{"compound": "bare (111)-oriented iridium surface", "system": "Cr atom (in C4CrO4; bonded to 4 C, and to 3 Ir of the surface) of reacted Cr(CO)6 (split into C4CrO4 (on Ir) and 2 × CO (on Ir)), coverage = 0.98/nm2", "method": "PBEsol ΔSCF on r²SCAN+rVV10 geometries", "remark": "not checked against measurements; other products may be lower; less sure for a transition metal in a compound", "ΔBE(Cr 2p3/2) vs. Cr bonded to 6 C in gas-phase Cr(CO)6, after adding the work function Φ of the adsorbate-free surface [eV]": -2.25}
{"compound": "bare NiAl(110)", "system": "Cr atom (bonded to 6 C) of intact adsorbed Cr(CO)6, coverage 1.08 per nm²", "method": "r²SCAN ΔSCF on r²SCAN+rVV10 geometries", "remark": "not checked against measurements; at best metastable, as a reacted form is lower; less sure for a transition metal in a compound", "ΔBE(Cr 2p3/2) vs. Cr bonded to 6 C in gas-phase Cr(CO)6, after adding the work function Φ of the adsorbate-free surface [eV]": -1.90, "initial-state Cr 2p3/2 binding energy shift (vs. Cr bound to 6 C in gaseous Cr(CO)6, work function of the adsorbate-free surface added) [eV]": 0.62, "relaxation contribution to the Cr 2p3/2 chemical shift relative to Cr bonded to 6 C in the free Cr(CO)6 molecule, after addition of the adsorbate-free substrate's work function [eV]": -2.52}